First-principles data

triclinic MgZr₆N (space group P1̄)
functional: vdW-DF-cx
average DOS within approximately ±0.4 eV of the Fermi level: 0.988 states/eV per atom

hexagonal Hf₂V₃Fe (space group P6₃/mmc)
functional: HSEsol
average DOS within approximately ±0.4 eV of the Fermi level: 0.640 states/eV per atom

cubic CaPt₄Ag (space group F4̄3m), neutral Ag-on-Pt antisite (Ag_Pt), 24-atom supercell
functional: r2SCAN
average DOS within approximately ±0.4 eV of the Fermi level: 0.521 states/eV per atom

trigonal RuCoPbO₆ (space group P312), neutral interstitial H (Hᵢ), 27-atom supercell
functional: r²SCAN-L
average DOS within approximately ±0.4 eV of the Fermi level: 0.398 states/eV per atom
near-EF spin polarization: 36.23 %
total magnetic moment per cell: 4.284 Bohr magnetons
maximum site-projected spin moment: 1.149 Bohr magnetons

tetragonal CaZrCu₂ (space group P4/mmm), Sc incorporated on the Zr sublattice (Sc_Zr), substituted fraction x = 1/8
functional: r2SCAN
average DOS within approximately ±0.4 eV of the Fermi level: 0.736 states/eV per atom

hexagonal Ta₄SnC₂As (space group P6̄m2)
functional: HSE06
average DOS within approximately ±0.4 eV of the Fermi level: 0.327 states/eV per atom

L10 VIr (space group P4/mmm), Ga substituting for Ir, 12.5% Ga
functional: PBEsol
average DOS within approximately ±0.4 eV of the Fermi level: 0.920 states/eV per atom

tetragonal WPt₁₄Pd (space group P4/mmm), neutral Pt vacancy (V_Pt) (site 1 of 5), 32-atom supercell
functional: BEEF-vdW
average DOS within approximately ±0.4 eV of the Fermi level: 1.223 states/eV per atom

Ir2Si (space group Fm-3m)
functional: r²SCAN+SOC
average DOS within approximately ±0.4 eV of the Fermi level: 0.727 states/eV per atom

cubic ZrCu₂Ga (space group Fm3̄m), Si incorporated on the Ga sublattice (Si_Ga), substituted fraction x = 1/8
functional: HSE06
average DOS within approximately ±0.4 eV of the Fermi level: 0.253 states/eV per atom

MnAu2Ga (space group Fm-3m), neutral Ga vacancy, 32-atom cell
functional: r²SCAN+rVV10
average DOS within approximately ±0.4 eV of the Fermi level: 0.348 states/eV per atom
near-EF spin polarization: -15.92 %
total magnetic moment per cell: 34.29 Bohr magnetons
maximum site-projected spin moment: 4.333 Bohr magnetons

Nb3S4 (space group P63/m), Co substituting for Nb, 1 in 12
functional: r2SCAN
average DOS within approximately ±0.4 eV of the Fermi level: 0.364 states/eV per atom
near-EF spin polarization: -0.34 %
total magnetic moment per cell: 2.082 Bohr magnetons
maximum site-projected spin moment: 1.891 Bohr magnetons

trigonal NbWS₃Se (space group P3m1), Sb incorporated on the S sublattice (Sb_S) (site 2 of 6), substituted fraction x = 1/24
functional: rVV10
average DOS within approximately ±0.4 eV of the Fermi level: 0.496 states/eV per atom

tetragonal Ca₅Ge₃H (space group I4/mcm), neutral H vacancy (V_H), 36-atom supercell
functional: LDA
average DOS within approximately ±0.4 eV of the Fermi level: 0.491 states/eV per atom

tetragonal RhPtPd₆ (space group P4/mmm), neutral Pd vacancy (V_Pd) (next to 8 Pd and 4 Pt), 32-atom supercell
functional: r2SCAN
average DOS within approximately ±0.4 eV of the Fermi level: 1.605 states/eV per atom

cubic Rh₃Sn (space group Pm3̄m), Zn incorporated on the Sn sublattice (Zn_Sn), doped with 25% zinc
functional: LDA
average DOS within approximately ±0.4 eV of the Fermi level: 1.158 states/eV per atom

β-YbDS, N incorporated on the O sublattice (N_O) (site 1 of 3), doped with 14.3% nitrogen
functional: vdW-DF2
average DOS within approximately ±0.4 eV of the Fermi level: 0.462 states/eV per atom

triclinic Sn₃Te₂S₂ (space group P1̄)
functional: r2SCAN
average DOS within approximately ±0.4 eV of the Fermi level: 0.347 states/eV per atom

orthorhombic Y₂PtSi (space group Amm2), neutral Pt vacancy (V_Pt), 24-atom supercell
functional: vdW-DF-cx
average DOS within approximately ±0.4 eV of the Fermi level: 0.638 states/eV per atom

D03 trimanganese silicide
functional: AM05
remark: doubtful
average DOS within approximately ±0.4 eV of the Fermi level: 0.987 states/eV per atom
near-EF spin polarization: 64.10 %
maximum site-projected spin moment: 2.206 Bohr magnetons
expt.: ordered moment = 1.72 μB (D0_3, for Mn, 4.2 K, C site)

rhombohedral Sc₄Pt₂AgCu (space group R3̄m), neutral Cu vacancy (V_Cu), 32-atom supercell
functional: HISS
average DOS within approximately ±0.4 eV of the Fermi level: 0.480 states/eV per atom

Co2FeSi (space group Fm-3m), As substituting for Fe, 1 in 8
functional: BEEF-vdW
average DOS within approximately ±0.4 eV of the Fermi level: 1.099 states/eV per atom
near-EF spin polarization: -68.27 %
total magnetic moment per cell: 40.49 Bohr magnetons
maximum site-projected spin moment: 2.816 Bohr magnetons

Au2CuSn3 (space group Cmcm), Pt substituting for Au, 25% Pt
functional: r²SCAN+SOC
average DOS within approximately ±0.4 eV of the Fermi level: 0.362 states/eV per atom

tetragonal Ba₂SrIn (space group I4̄)
functional: rev-vdW-DF2
average DOS within approximately ±0.4 eV of the Fermi level: 1.265 states/eV per atom